According to PBEsol, RuP in Immm has a polycrystalline transverse sound velocity of 2.347 km s⁻¹ and a θD from elastic constants of 333.5 K.

At the r²SCAN+rVV10 level, Ag7In in Fm-3m shows an average volume per atom of 17.4 Å^3/atom.

According to r2SCAN, Sc2RuAu in Fm-3m has a D(E) averaged from about 0.4 eV below to about 0.4 eV above EF of 0.524 states/eV per atom.

At the vdW-DF2 level, HfTa₂Te₆ in C2/m (at 3 GPa) shows a computed energy band gap of 0.00 eV.

According to r2SCAN, Ir₃Si₄ in R3̄m has an average volume per atom of 15.3 Å^3/atom.

At the r2SCAN level, GaAl4N2As3 in I-4m2 shows a bulk modulus B0 of 106 GPa.

According to LAK, Ti₃Nb₂V₂N₇ in R3m (at 5 GPa) has a D(E) averaged from about 0.4 eV below to about 0.4 eV above EF of 0.553 states/eV per atom.

According to PET-OMat-S+D3(BJ) (machine-learned potential), H5NCl2 in Imm2 has a bulk modulus B0 of 15 GPa.

According to MACE-MPA-0 (machine-learned potential), CsCoCl₃ in P6₃/mmc (+2.25% (0001) biaxial strain, out-of-plane dimension fixed) has an energy relative to the unstrained structure of 2.548 meV per atom and a ⟨σ∥⟩ (tension positive) of 0.584 GPa.

According to PBEsol, Ca₃CoO in Pm3̄m has a D(E) averaged from about 0.2 eV below to about 0.2 eV above EF of 0.800 states/eV per atom, a spin polarization ratio near the Fermi energy of -41.13 %, an elastic constant C12 of 30.23 GPa, an elastic constant C44 of 34.09 GPa and a largest local spin magnetic moment μ_spin of 1.294 Bohr magnetons.

At the HSE06 level, Sn₃Si₃N₈ in C2 (uniaxial [001] strain of +1.5%) shows a maximum first-shell Si–neighbour separation r_max of 1.804 Å and a mean strain normal to the load axis of -0.547 %.

At the HSE12s level, HfZrPt12In2 in I4/mmm (+3% biaxial strain in the (110) plane) shows a computed energy band gap of 0.00 eV.

According to PET-MAD-S 1.6 (machine-learned potential), MgCd₅S₆ in C222 has an average volume per atom of 24.9 Å^3/atom.

According to PBEsol, MnPdNiGa in I-4m2 (+1% biaxial strain in the (001) plane) has an out-of-plane strain normal to (001) of -1.309 %.

At the revTPSS level, InAl₄N₂As₃ in R3m shows a computed energy band gap of 0.00 eV.

According to PBEsol+SOC, NiAgB2Cl8 in P-3m1 has a largest local spin magnetic moment μ_spin of 0.893 Bohr magnetons and a maximum on-site orbital magnetic moment (absolute value) of 0.246 Bohr magnetons.

At the SG4 level, Y₃Pd₂Mg in P4/mmm (lattice fixed to that of Y₃Pd₂Al) shows a D(E) averaged from about 0.2 eV below to about 0.2 eV above EF of 0.722 states/eV per atom.

At the PBEsol level, inverse Heusler Fe₂CoSi in F4̄3m (+3% (001) biaxial strain, out-of-plane dimension fixed) shows a computed energy band gap of 0.00 eV.

At the HSE06 level, CdIrF₆ in R3̄ shows a net magnetic moment μ of 0.12 μB per atom.

At the r2SCAN level, Mo2RhCo in P4/mmm shows an average volume per atom of 13.7 Å^3/atom.

At the r2SCAN level, Sc3Au2In in P4/mmm shows an elastic constant C33 of 112.0 GPa, an elastic constant C44 of 53.08 GPa, a Poisson's ratio (Hill) of 0.329, an isotropic aggregate VP of 4.085 km s⁻¹, a polycrystalline transverse sound velocity of 2.061 km s⁻¹ and a θD from elastic constants of 251.5 K.

At the MS2 level, SnGeS₃ in P3̄1m (remark: doubtful: it includes the strain energy of another functional's geometry) shows an enthalpy of formation of -0.33 eV/atom.

According to MACE-MPA-0 (machine-learned potential), RuCoIr₆ in P4/mmm (at 5 GPa) has an average volume per atom of 13.8 Å^3/atom.

At the r²SCAN+rVV10 level, MnRh2Cd4 in P4/mmm shows a net magnetic moment μ of 0.00 μB per atom.